When a manganese-for-titanium substitution in anatase TiO2 (charge +1, spin 2, about Cs symmetry, nucleus: O with 1 Mn at 1.94 Å and 2 Ti at 2.10 to 2.32 Å, 1.94 Å from the atom with the most spin) is calculated with r²SCAN on HSE06 geometries (remark: a lower, rearranged state exists; a state with opposed spins is lower; the ground state is unsure; in a test radical the isotropic part was over 25% off the all-electron value), the ¹⁷O isotropic hyperfine coupling constant is -25.7 MHz and the axial component of the ¹⁷O hyperfine tensor, (A∥ − A_iso)/2 is -29.5 MHz.

We ran B3LYP-D4/C-PCM on the first intermediate formed when water, aided by NH3, cleaves the Si-N bond of the silicon nitride model cluster Si(NH2)F2-NHSiH3 in aqueous solution (3 further explicit waters, etchant at 1 mol/L, associative path; at this point: adduct) and found that its distance between the central Si and the leaving N is 1.736 Å, its new-bond length d(Si–O) is 1.701 Å and its angle between the newly bound group and the leaving group at the reaction center is 119 degrees.

When 3C-SiC (F-43m) with Zn on 1.56% of the Si sites (7.6×10²⁰ cm⁻³) (periodic array of neutral dopants, at the undoped r2SCAN lattice, no spin-orbit coupling) is calculated with TASK on r²SCAN geometries (remark: not checked against measurements; the valence band edge is ill-defined), the energy shift on doping of the lowest component of the split valence band maximum in the majority-spin channel is -0.231 eV, the spectral weight of the lowest component of the split valence band maximum in the majority-spin channel is 35 %, the shift of the second-lowest majority-spin VBM-derived level upon doping is 0.144 eV and the VBM spectral weight in the second lowest of its split levels (majority spin) is 63 %.

When the reaction PH2C(CH3)3(g) → PHC(CH3)3* + H* (dissociative adsorption; PHC(CH3)3 goes to the In atom and H to the Sb atom) at two bonded surface atoms (bare In and bare Sb) on clean InSb(110) surface (1.80 nm² surface cell) is calculated with RPBE//r²SCAN+rVV10 (remark: r2SCAN+rVV10 missed its lab check on barriers), the activation barrier relative to the adsorbed state is 1.54 eV, the relative energy of the transition state (zero = separated reactants) is 1.35 eV and the reverse activation energy is 0.86 eV.

When an ordered monolayer of the phosphonic acid C7H9O3P (R-PO(OH)2 → RPO3H* + H*, R = benzyl, H* on a surface anion) on bare monoclinic WO3(001) (3.69 molecules per nm², 2 per cell) is calculated with rev-vdW-DF2 (remark: this kind of calculation missed its lab check; protons moved, so the layer isn't quite the equation's product), the monolayer thickness (top atom of the uncoated surface to top atom of the molecules, excluding H) is 6.2 Å.

We ran LAK ΔSCF on r²SCAN geometries on an O atom (neighbours Ga at 1.84 Å (which has 4 O), Zn at 1.88 Å (4 O), Zn at 1.94 Å (3 O); 2.67 Å from the defect) at an O vacancy holding one H (charge -1; as H on metal; the missing O was bonded to 2 In and 1 Ga; nearest metals Zn at 1.6 Å, Ga at 1.7 Å, In at 2.3 Å, In at 2.5 Å and In at 3.7 Å) in amorphous oxide with a metal composition of In:Ga:Zn = 1:2:1 (remark: not checked against measurements; a learned potential made the glass; metals trap two of the electrons, and in HSE06 such forms are almost never as stable as charge +1; without the cell's charged background, about 0.2 eV higher per unit of positive charge) and found that its XPS chemical shift ΔE_b of the O 1s level relative to its mean in the defect-free film is -0.50 eV.

We ran r²SCAN+rVV10 on scandium- and hydrogen-doped HfO2 in the nonpolar Pbcn o-phase (6.25% of cation sites and 3.12% of anion sites, respectively) (fully relaxed Hf30Sc2O62H2 supercell, one special quasi-random structure) and found that its volume per cation site is 36.37 Å3.

We ran rev-vdW-DF2 on the band of the bend of OH bonded to Hf and Si (one mode per cell) at the reacting site after the step O-Hf(NEtMe)(OH)2* + H2O → O-Hf(OH)3* + HNEtMe (earlier: Hf(NEtMe)4 binds at O-H and loses NEtMe as HNEtMe, then H2O replaces the grafted group's NEtMe with OH, releasing HNEtMe (twice)) on α-cristobalite SiO2(101) surface with 4.9 single silanol groups per nm² (cell area 1.6 nm²) (remark: not checked against measurements; the product may have lower forms) and found that its integrated IR absorption intensity per cell, polarised along the surface normal is 4.0 km/mol.

When Os migration by the vacancy mechanism in NbC in Fm-3m (on C's site, paired with a vacancy of C) is calculated with optB86b-vdW on r²SCAN geometries (remark: not checked against measurements; activation energies built on it missed their lab check), the migration energy for three-dimensional diffusion is 2.33 eV and the highest saddle-point energy for solute jumps, relative to the most stable solute–vacancy pair is 1.15 eV.

When S on Ge's site next to a vacancy of Ge in diamond-cubic Ge in Fd-3m (at the measured lattice, charge -1, spin 1/2, about Cs symmetry, nucleus: Ge with 4 Ge at 2.45 to 2.46 Å, 4.28 Å from the atom with the most spin, mean of 2 alike) is calculated with HSE (remark: probably depends on the cell's size; sensitive to the k-mesh; the isotropic part lacks core polarization), the smallest-magnitude principal value of the ⁷³Ge hyperfine tensor is -3.70 MHz, the principal HFCC A(⁷³Ge), intermediate in magnitude is -3.82 MHz and the ⁷³Ge A-tensor eigenvalue of largest magnitude is -7.54 MHz.

When the nearest metal to an H on metal at an O vacancy holding one H (charge -1; with two electrons trapped on metals) in amorphous oxide with a metal composition of In:Ga:Zn = 5:1:6 is calculated with HSE06 on r²SCAN geometries (remark: such values missed their lab check, which had only other elements; a learned potential made the glass; most sites may ionize in a larger cell; some sites include a lasting rearrangement of the glass; most sites are probably less stable than at charge +1), the average absolute ¹¹⁵In quadrupole coupling constant C_Q over 8 sites occupied by In is 261 MHz, the smallest absolute ¹¹⁵In quadrupole coupling constant C_Q among 8 sites where the atom is In is 130 MHz, the ¹¹⁵In C_Q magnitude (max. of 8 In sites) is 361 MHz and the 1σ spread in the magnitude of C_Q(¹¹⁵In) across 8 In sites is 86 MHz.

We ran HSE06 on r²SCAN geometries on an O atom (bonded to 3 Ga; 3.97 Å from the defect) at interstitial H (charge +1; as a hydroxyl; nearest metals Ga at 2.4 Å, Ga at 2.4 Å, Ga at 3.0 Å, Ga at 3.1 Å and In at 3.4 Å) in In-Ga-O in the amorphous phase (In:Ga at. ratio 1:2) (remark: such values missed their lab check; a learned potential made the glass) and found that its oxygen-17 quadrupolar coupling C_Q is 5.54 MHz.

We ran LDA on r²SCAN+rVV10 geometries on a free-standing (010) slab of antipolar orthorhombic (Pbca) Hf0.5Zr0.5O2 with 6 cation layers (indexed using lattice parameters 10.0, 5.2 and 5.1 Å, alternating planes of hafnium and zirconium, uptake of 5 H2O per 51 Å² cell on each face) (remark: the same calculation in r2SCAN+rVV10 missed its lab check; the bare film is only metastable) and found that its reaction energy per H2O taken up by the bare film (negative if exothermic) is -1.668 eV.

When the reaction Fe(CO)5 → Fe(CO)4* + CO (neutral ligand's displacement) on β-Si3N4(0001) with 6.0 NH2 and 6.0 NH per nm² (1.50 nm² cell) is calculated with transition-state theory on ωB97M-V//r²SCAN+rVV10 (remark: not checked against measurements), the log rate (base 10, s⁻¹ per free site) with the gas at 1 Torr as the initial state, at 100 °C is -15.2, the log rate (base 10, s⁻¹ per free site) with the gas at 1 Torr as the initial state, at 200 °C is -11.7, the log rate (base 10, s⁻¹ per free site) with the gas at 1 Torr as the initial state, at 300 °C is -9.4, the log rate (base 10, s⁻¹ per free site) with the gas at 1 Torr as the initial state, at 400 °C is -7.7, the log k (base 10, s⁻¹) referenced to the adsorbed state, T = 100 °C is -8.7 and the log k (base 10, s⁻¹) referenced to the adsorbed state, T = 200 °C is -4.1.

When the reaction O-H* + Ta(NMe2)5 → O-Ta(NMe2)4* + HNMe2 (first ligand exchange) on monoclinic ZrO2(001) ALD starting surface with 7.5 bridging hydroxyls (OH) per nm² (1.07 nm² surface cell) is calculated with rev-vdW-DF2//r²SCAN+rVV10 (remark: r2SCAN+rVV10 missed its lab check on barriers; crowded by its periodic images), the activation barrier relative to the adsorbed state is 0.23 eV, the relative energy of the transition state (zero = separated reactants) is -0.68 eV and the energy barrier of the reverse surface reaction, from adsorbed products is 0.71 eV.

When a cadmium-for-tin substitution in rutile SnO2 (charge -1, spin 1/2, about C2h symmetry, nucleus: Sn with 6 O at 2.06 to 2.07 Å, 4.21 Å from the atom with the most spin, mean of 4 alike) is calculated with HSE (remark: the isotropic part lacks core polarization), the isotropic component of the tin-119 hyperfine tensor is 17.5 MHz and the ¹¹⁹Sn dipolar hyperfine coupling T (A∥ = a_iso + 2T) is 0.22 MHz.

We ran harmonic transition-state theory on rev-vdW-DF2 on the splitting of surface-bound CH3CH2CH2CH into surface-bound CH3CH2CH2C and one hydrogen adatom on the silicon/titanium-terminated (131) face of C54 TiSi2 (a-axis shortest, c-axis longest) (remark: this method missed its lab check on barriers) and found that its log10 of the forward rate coefficient in s⁻¹ at 200 °C is 5.9, its log10 of the forward rate coefficient in s⁻¹ at 300 °C is 7.2, its log10 of the forward rate coefficient in s⁻¹ at 400 °C is 8.1 and its 300 °C reverse rate constant per site at unit coverages, log10(k/s⁻¹) is 8.7.

We ran r²SCAN on the recoil ejection of H from the surface of Si(100)-(2×1):H surface (initially one H per dimer atom) with HF added at a coverage of 2.5 nm⁻² (PKA: H with 1 H–Si bond to the surface, depth from topmost atom: 0.31 Å, direction: outward normal, cell: 1.18 nm², temperature: 0 K) and found that its d(H–Si) for the bond to the surface before the kick is 1.49 Å and its pre-recoil Bader charge Q_B of the H that receives the kick is -0.60 e.

When a lithium-for-aluminum substitution next to a sulfur-for-nitrogen substitution in AlN (charge +1, spin 1, about Cs symmetry, nucleus: Al with 4 N at 1.86 to 1.93 Å, 1.93 Å from the atom with the most spin, mean of 2 alike) is calculated with PBEsol on HSE06 geometries, the ²⁷Al nuclear quadrupole coupling constant (NQCC) is 6.36 MHz and the Voronoi atomic spin population ρ is 0.005 electrons.

We ran HSE06 on r²SCAN geometries on an O atom (bonded to 3 Ga; 3.54 Å from the defect) at interstitial H (charge +1; as a hydroxyl; nearest metals Ga at 2.4 Å, Ga at 2.4 Å, Ga at 2.8 Å, Ga at 3.0 Å and Ga at 3.3 Å) in amorphous Ga2O3 (a-Ga2O3) (remark: such values missed their lab check; a learned potential made the glass) and found that its oxygen-17 quadrupolar coupling C_Q is 5.65 MHz.

When diffusion of the interstitial H along the coincidence interface of Al3Sc(111) with N-terminated wurtzite AlN(000-1) (lattices matched 4:13 by surface cells, in-plane rotation 13.9°, AlN lattice strained to fit by 3.2% and 3.2%) is calculated with r²SCAN (remark: this method missed its lab check; an idealized interface), the E_m along [10-1] is 0.70 eV, the E_m along [-12-1] is 0.70 eV, the minimum migration barrier over directions, relative to the bulk value is 0.55 eV and the migration barrier in the easiest direction minus the bulk's, plus the segregation energy is -0.48 eV.

We ran one-shot HSE06 on r²SCAN+rVV10 orbitals and geometries on a free-standing (100) slab of polar orthorhombic (Pca21) ZrO2 with 6 cation layers (clean 1×2 slab, polar direction c, 1 V_O and 2 substitutional Ga on Zr sites per 51 Å² cell, dopants in cation layer 1 (surface)) (remark: the same calculation in r2SCAN+rVV10 missed its lab check; the doped film is only metastable; the doped film is only metastable with the dopants in the middle) and found that its energy change on moving Ga from the film's middle to the site, negative if favorable is -1.148 eV per Ga.

When gas-phase oxidative addition of CH4 at Ir(hfac)(CO) to form IrH(hfac)(CH3)(CO) (hfac: hexafluoroacetylacetonate) is calculated with PBE0-D3(BJ)//ωB97X-D3(BJ) (remark: the same calculation in ωB97M-V missed its lab check on activation energies), the TS enthalpy at 298 K relative to separated reactants (singlet pathway, step 2 of 2) is -99.9 kJ/mol.

We ran rev-vdW-DF2//r²SCAN+rVV10 on ZnEt2 adsorbed on hydroxylated α-Al2O3(0001), with 5.1 terminal OH and 5.1 bridging OH per nm² (not dissociated, surface concentration 0.73E14 cm-2) (remark: not checked against measurements) and found that its binding energy to the surface (negative if bound) is -0.50 eV.